Task: estimate the DFT (PBEsol) result for the band of the umbrella of CH3 bonded to Al and Mo (one mode per cell) at the reacting site after the step AlMe3 → AlMe2* + Me* on pristine Mo(110) slab (A_cell = 1.1 nm²) (remark: such values missed their lab check in r2SCAN+rVV10; the product may have lower forms).
Answer: ω_harm 1190 1/cm

Q: What does r2SCAN+rVV10 give for the band of the Al-O stretch of OH bonded to two Al (one mode per cell) at the reacting site after the step O-H* + SiMe2(NMe2)2 → O-SiMe2(NMe2)* + HNMe2 on hydroxyl-covered (0001) face of alpha-Al₂O₃ with 15.3 bridged OH groups/nm² (A_cell = 1.4 nm²) (remark: such values missed their lab check in r2SCAN+rVV10; the product may have lower forms; less sure, as it couples to atoms that were held)?
A: The ω_harm is 660 1/cm.

Q: What does DFT (PBEsol) give for the band of the wag of H bonded to two B (mixed with the bend of BH bonded to B and Si; wag of BH2 bonded to B; the higher in wavenumber of 2 such; one mode per cell) at the reacting site after the step Si-H* + B2H6 → Si-B2H5* + H2 on H-terminated Si(100)-(2×1) (one H per dimer atom) (A_cell = 1.2 nm²) (remark: the product may have lower forms)?
A: The ω_harm is 900 1/cm.

Task: estimate the r2SCAN meta-GGA result for a beryllium–fluorine defect pair (Be_Si–Fᵢ) in 4H-SiC (4H polytype, charge -1, C1 symmetry, local vibrational mode: the 2nd highest of 5) (remark: may lie within the host's longitudinal optical band).
Answer: harmonic vibrational wavenumber 976 1/cm